DFT results

1. Ca5Pd4Au [P4/mmm]: r2SCAN reflectance (450 nm) 51 %, reflectance (550 nm) 60 %, reflectance (633 nm) 74 %, reflectance (650 nm) 76 %